Computed values

Ga4 Hf1 Sc3 Ta4 (#107), -4.5% uniaxial strain along [100] / DFT-r2SCAN (remark: without LO-TO splitting) / highest-frequency Γ mode without LO–TO splitting: 281 cm^-1
Bi1 Sb3 Sc4 Te4 (#107), on the lattice of Sc4BiSb3Se4 / DFT-r2SCAN / lowest optical phonon frequency at Γ (imaginary shown as negative): 52.37 cm^-1